Calculations on a slab model of the orthorhombic Pca21 ZrO2 (100) surface (free-standing, 6 cation layers) (polar axis along c, 1 HF adsorbed on each surface per 26 Å² cell) with one-shot HSE06 on r²SCAN+rVV10 orbitals and geometries (remark: not checked against measurements; the bare film is only metastable) yield a ΔE_ads per HF vs. the bare slab (exothermic if negative) of -2.115 eV.

Calculations on a slab model of the orthorhombic Pca21 Hf0.5Zr0.5O2 (011) surface (free-standing, 8 cation layers) (polar c axis, alternating Hf/Zr planes, 3 × (O → 2 F) per 37 Å² surface cell on each side) with one-shot HSE06 on r²SCAN+rVV10 orbitals and geometries (remark: not checked against measurements; includes the effect of the field from its faces' net charge; the bare film is only metastable) yield a total-energy change per oxygen atom of the bare film replaced by 2 F, with uptake of HF and release of H2O (exothermic if negative) of -1.866 eV.